Simulation summary

MgO, Ga$_{\mathrm{Mg}}$-Va$_{\mathrm{Mg}}$, charge +2, spin 3/2, about C2v symmetry, nucleus: Mg with 6 O at 2.03 to 2.20 Å, 4.78 Å from the atom with the most spin, mean of 2 alike by r2SCAN on HSE06 geometries => ²⁵Mg quadrupolar coupling constant C$_{Q}$ 2.55 MHz, ∫(ρ↑ − ρ↓) dV over the atom's Voronoi cell 0.004 electrons